Computed values

formula  space group  functional  remark  formation energy per atom [eV atom⁻¹]
trigonal Ga$_2$PdPt$_3$Y$_2$  P3m1, #156  HSE06  doubtful: it includes the strain energy of another functional's geometry  -1.19
HfPtVS6  P312  rev-vdW-DF2  -  -0.98
trigonal Sb$_3$Al$_5$N$_7$P  P3m1, #156  PET-OMAD-S (machine-learned potential)  -  -0.54
hexagonal CuHfGe  P6$_3$/mmc, #194  rVV10  doubtful: it includes the strain energy of another functional's geometry  -0.35
orthorhombic HfLiScSe$_4$  Imma, #74  PBEsol  -  -1.46
tetragonal GaAl$_2$CuMn$_2$  I4/mmm, #139  PET-OMat-S (machine-learned potential)  -  -0.22
Pd3TaTeSe7  Pm  rVV10  -  -0.35
monoclinic Nb$_4$HfN$_5$  C2/m, #12  PET-OMat-S (machine-learned potential)  -  -1.14
tetragonal Ru$_4$WTa$_5$  P4/mmm, #123  PET-OMat-S (machine-learned potential)  -  -0.28
tetragonal ordered PbS$_{0.5}$Se$_{0.5}$  P4/mmm, #123  PBEsol  -  -0.53
trigonal Mn$_2$BaO$_8$  P-3m1, #164  rVV10  -  -1.77
tetragonal YO$_2$  P4$_2$/mnm, #136  SCAN  doubtful: it includes the strain energy of another functional's geometry  -2.78
orthorhombic Al$_2$Ga$_3$Ti$_3$  Pmmm, #47  PBEsol  -  -0.47
cubic ordered Fe$_2$CoSi$_{0.25}$Ge$_{0.75}$  P-43m, #215  r2SCAN-L  doubtful: it includes the strain energy of another functional's geometry  -0.17
tetragonal Ga$_2$AgPd  P4/mmm, #123  RPA@r2SCAN  -  -0.25
orthorhombic ordered Sr$_{0.5}$Ca$_{0.5}$Ag$_2$GeS$_4$  P222, #16  HSE06  -  -0.81